Computed values

r2SCAN+rVV10 predicts that (001)-oriented polar orthorhombic Hf0.5Zr0.5O2 (space group Pca2_1) between short-circuited titanium-terminated TiN(111) electrodes (8 cation planes thick, ordered alloy, rock-salt TiN strained to fit the film, abrupt single-domain model, polarization counted from cubic fluorite, with 1/2 O removed for each outermost cation at its top interface, polarized away from the top interface) (remark: not checked against measurements; the film became distorted at an interface; the reference film became distorted at an interface; includes any change in the interface's reconstruction) has a relative formation energy ΔEf (stoichiometric interface as zero, O2 reservoir at 0 K, uncorrected) of 5.74 eV per O removed.